HCO on PF$_{3}$-precovered Rh(111) (3.0 PF$_{3}$/nm²) (1.01 nm² of surface per periodic cell) was studied in rev-vdW-DF2, where its net adsorbate charge (Bader partitioning of the electron density) equals -0.36 e, its adsorption-induced work function change equals -0.06 eV and its top harmonic vibrational frequency of the adsorbed species equals 2872 cm⁻¹.

Within HSE06 ΔSCF, an Al atom (bonded to 4 O at 1.72 to 1.90 Å and 1 Cl at 2.43 Å; bonded to the added Cl; 0.8 Å into the amorphous Al2O3 from the interface) at an O vacancy with added Cl (charge +1; 2.1 Å into the amorphous Al2O3 from the interface) in a stack of amorphous-Al$_{2}$O$_{3}$/bixbyite-In$_{2}$O$_{3}$(001) stack (remark: atoms' shifts narrowly missed their lab check; one small model of the interface; includes a wider rearrangement of the stack; the frozen core made Al's shifts 12% off in test molecules) is found to have an Al 2p core-level shift relative to the same atom in the defect-free structure of 0.55 eV.

An In atom (bonded to 5 O at 2.04 to 2.24 Å) in amorphous multicomponent oxide with In, Ga and Zn cations in a mole ratio of 3:2:1 (melt-quench model no. 6, without defects) was studied in HSE06 on r2SCAN geometries (remark: such values missed their lab check, which had only other elements; a learned potential made the glass), where its C_Q(¹¹⁵In) equals -297 MHz.

Within BEEF-vdW on rev-vdW-DF2 geometries, an ordered monolayer of the sulfonic acid C12H26O3S (R-SO3H → RSO3* + ½ H2, R = dodecyl) on bare Cu(100) (5.26 molecules per nm², 2 per cell) (remark: not checked against measurements) is found to have a reaction energy per molecule relative to the uncoated surface and gas-phase molecules (negative = favorable) of -1.47 eV.